[Stillinger-Weber (force field)] Hg2ZnSeTe2 (Imm2), -1.2% uniaxial strain along [100]: energy relative to the unstrained cell = 0.399 meV/atom, uniaxial stress, positive in tension = -0.346 GPa